Simulation summary

Q: What does hybrid DFT (HSE06) give for a cobalt-for-titanium substitution in rutile TiO2 (charge +1, spin 1, about C1 symmetry, nucleus: Ti with 6 O at 1.82 to 2.17 Å, 2.17 Å from the atom with the most spin) (remark: hardly checked against measurements for such a metal; this charge is never the stable one)?
A: The ⁴⁷Ti hyperfine matrix eigenvalue with the smallest absolute value is 1.17 MHz, the ⁴⁷Ti principal hyperfine coupling constant (intermediate in magnitude) is 1.42 MHz, the ⁴⁷Ti hyperfine matrix eigenvalue with the largest absolute value is 1.50 MHz and the core spin-polarisation contribution to the ⁴⁷Ti Fermi contact term is -0.35 MHz.